First-principles data

r²SCAN predicts that the (11-20) facet of AlIn3As2Sb2 (P3m1) (8.8 Å thin film) has an electron affinity of 3.73 eV.